At the r²SCAN level, VGeO4 (I-4) (-1% uniaxial strain along [001]) shows a maximum local spin moment of 0.797 μ_B, an energy relative to the unstrained structure of 0.234 meV per atom and an axial stress under uniaxial loading (tensile positive) of -0.414 GPa.
According to r2SCAN+rVV10, BaOsAsO6 (P312) (remark: not the ground state) has a maximum local spin moment of 1.567 μ_B.
At the N12-SX level, K2SrCdNiS4 (Cm) shows a maximum local spin moment of 1.511 μ_B.
According to HSE06, Sr2Fe3O5 (Cmmm) has a maximum local spin moment of 3.571 μ_B.